PdIn2 (Fm-3m); r2SCAN; density ρ: 8.53 g/cc; formation energy ΔEcp relative to the most competing phases: 9 meV/atom; cohesive energy (E_coh): 3.44 eV atom⁻¹; total DOS at the Fermi energy: 0.37 per eV per atom
CuGe2As3 (Cc); r2SCAN; density ρ: 5.46 g/cc; formation energy ΔEcp relative to the most competing phases: -12 meV/atom; cohesive energy (E_coh): 3.44 eV atom⁻¹
PdAuO2 (#12); r2SCAN+rVV10; formation energy: -0.4 eV atom⁻¹
Ga4VO8 (#12); r2SCAN+U (remark: the magnetic order is undecided); magnetization M: 0.1 μ_B/atom
Ho4AsS3 (#221); r2SCAN (remark: 4f moments left out); magnetization M: 0.0 μ_B/atom
Cu6CrO8 (Fm-3m); r2SCAN; bulk modulus K: 159 GPa
BaCaMgAs2 (Cmc21), (011) surface; r2SCAN+rVV10; surface energy per unit area: 0.9 J/m^2
AgCr5S8 (Cm); r2SCAN; average volume per atom: 19 Å³/atom
TiSnO4 (#113); r2SCAN; bulk modulus K: 219 GPa
Cu13Ga2(112) (#2); r2SCAN; work function φ: 4.8 eV
C49 HfSi2 (Cmcm); r2SCAN; formation energy: -0.6 eV atom⁻¹
ZnMnTi2O6 (#148); r2SCAN+U; largest site-resolved magnetic moment: 4.15 μ_B; saturation magnetic polarisation Js: 0.00 T; magnetic energy difference ΔE = E_other − EFM (lowest-energy other order): -28 meV per magnetic atom